DFT results

## triclinic O3W (space group #2), at 300 K
r²SCAN results
frequency at which the normalised accumulated lattice thermal conductivity reaches 50%: 83 cm^-1
frequency at which the normalised accumulated lattice thermal conductivity reaches 90%: 298 cm^-1

## MgSnP2 (space group I-42d), at 300 K
r²SCAN results
frequency at which the normalised accumulated lattice thermal conductivity reaches 50%: 44 cm^-1
frequency at which the normalised accumulated lattice thermal conductivity reaches 90%: 103 cm^-1

## β-AlGaO3, at 300 K
r²SCAN results
frequency at which the normalised accumulated lattice thermal conductivity reaches 50%: 102 cm^-1
frequency at which the normalised accumulated lattice thermal conductivity reaches 90%: 264 cm^-1

## ClLuO3Ti (space group #12), at 300 K
r²SCAN results
frequency at which the normalised accumulated lattice thermal conductivity reaches 50%: 55 cm^-1
frequency at which the normalised accumulated lattice thermal conductivity reaches 90%: 328 cm^-1

## IrO6W (space group #14), at 600 K
r²SCAN results
frequency at which the normalised accumulated lattice thermal conductivity reaches 50%: 94 cm^-1
frequency at which the normalised accumulated lattice thermal conductivity reaches 90%: 226 cm^-1

## OSSrZn (space group #186), at 300 K
r²SCAN results
frequency at which the normalised accumulated lattice thermal conductivity reaches 50%: 59 cm^-1
frequency at which the normalised accumulated lattice thermal conductivity reaches 90%: 144 cm^-1

## Ti6Ge5 (space group Ibam), at 300 K
r²SCAN results
frequency at which the normalised accumulated lattice thermal conductivity reaches 50%: 77 cm^-1
frequency at which the normalised accumulated lattice thermal conductivity reaches 90%: 192 cm^-1

## MnO4Ta (space group #2), at 600 K
r2SCAN+U results
frequency at which the normalised accumulated lattice thermal conductivity reaches 50%: 69 cm^-1
frequency at which the normalised accumulated lattice thermal conductivity reaches 90%: 303 cm^-1

## HgS2Zn (space group #26), at 300 K
r²SCAN results
frequency at which the normalised accumulated lattice thermal conductivity reaches 50%: 46 cm^-1
frequency at which the normalised accumulated lattice thermal conductivity reaches 90%: 130 cm^-1

## MoO3 (space group #176), at 600 K
r²SCAN results
frequency at which the normalised accumulated lattice thermal conductivity reaches 50%: 65 cm^-1
frequency at which the normalised accumulated lattice thermal conductivity reaches 90%: 619 cm^-1

## CaCu3Fe2O12Sb2 (space group #201), at 600 K
r2SCAN+U results
frequency at which the normalised accumulated lattice thermal conductivity reaches 50%: 75 cm^-1
frequency at which the normalised accumulated lattice thermal conductivity reaches 90%: 176 cm^-1

## Fe3(PO4)2(OH)2 (space group P21/c), at 600 K
r2SCAN+U results
frequency at which the normalised accumulated lattice thermal conductivity reaches 50%: 74 cm^-1
frequency at which the normalised accumulated lattice thermal conductivity reaches 90%: 230 cm^-1